First-principles data

transition-state theory on optB88-vdW//r2SCAN+rVV10 gives the reaction C4H12NOSi* + H2O → C4H13NOSi + OH* at a full inhibitor layer of bis(dimethylamino)dimethylsilane (bound by SiMe2(NMe2)2 + H* → SiC4H12N* + C2H7N; 2.3 per nm²) on monoclinic ZrO2(-111), hydroxylated (4.5 bridging OH per nm²) (supercell area 1.33 nm², p_gas = 10 Pa) (remark: r2SCAN+rVV10 missed its lab check on layers' densities and losses; a higher saddle may lie on the way) an activation energy for reaction out of the adsorbed state from the Arrhenius equation at 250 °C of 1.41 eV, a log10 of the rate constant from the adsorbed state in s⁻¹ at 250 °C of -0.9, a log10 of the back-reaction rate constant in s⁻¹ at 250 °C of 2.8 and a decadic logarithm of the reaction probability per incident molecule at 250 °C of -9.3.
transition-state theory on optB88-vdW//r2SCAN+rVV10 predicts that the reaction O-H* + Ru(EtCp)2 → O-Ru(EtCp)* + EtCpH (Ru(EtCp)2 = bis(ethylcyclopentadienyl)ruthenium) at a full inhibitor layer of (dimethylamino)trimethylsilane (bound by SiMe3(NMe2) + H* → SiC3H9* + C2H7N; 3.4 per nm²), less one molecule per cell, on a-InGaZnO4 with a surface OH coverage of 6.9 per nm² (supercell area 1.16 nm², p_gas = 10 Pa) (remark: not checked against measurements; one patch of a glass that a learned potential made; the slab has a lower form; with estimated vibrations) has an activation energy for reaction out of the adsorbed state from the Arrhenius equation at 250 °C of 4.00 eV, a log10 of the rate constant from the adsorbed state in s⁻¹ at 250 °C of -25.8, a log10 of the back-reaction rate constant in s⁻¹ at 250 °C of 0.9 and a decadic logarithm of the reaction probability per incident molecule at 250 °C of -35.4.